Calculated properties

Compound	Functional	Conduction-band effective mass [m_0]	measured
TeZn	WC	0.08	electron mass = 0.124 m_e (conduction band edge)